Calculated properties

ordered Sc0.25In0.5Al0.25N (space group R3m), (0001) plane strained biaxially by +1% | GW (G0W0@PBEsol) | computed band gap: 2.38 eV